| formula | space group | case | method | remark | effective mass of electrons [mₑ] |
|---|---|---|---|---|---|
| rhombohedral Zn6Se5Te | R3 | - | LDA | - | 0.09 |
| SnSi4 | Cm | -0.5% biaxial strain in the (010) plane | PBE | doubtful: the gap is so narrow that the bands may be inverted | 0.28 |
| hexagonal WMo3S8 | P-6m2 | - | LAK | - | 0.65 |
| rhombohedral Ga6AlP2As5 | R3m | -2% uniaxial strain along [0001] | PBEsol | - | 0.08 |
| Pb2ZrSnO6 | Pmm2 | -0.75% uniaxial strain along [100] | PBE | - | 0.37 |
| orthorhombic KBiHf2O6 | Pmm2 | +3% uniaxial strain along [010] | SCAN | - | 1.20 |
| WTeMoO9 | P3m1 | - | PBEsol | - | 0.59 |
| tetragonal WMoO6 | P4cc | +1% biaxial strain in the (001) plane | PBEsol | doubtful: the result may have an error that comes from the set-up or the analysis | 0.24 |
| K5Sr2Bi3 | I4/mmm | - | r2SCAN | - | 0.13 |
| tetragonal Y3Si6N11 | P4bm | -1.5% biaxial strain in the (001) plane | PBEsol | doubtful | 1.07 |
| cubic perovskite BaZrO3 | - | +0.75% shear strain between [001] and [110] | PBE | - | 0.50 |
| monoclinic SiGe5N8 | Cc | -2.4% biaxial strain in the (001) plane | PBE | - | 0.33 |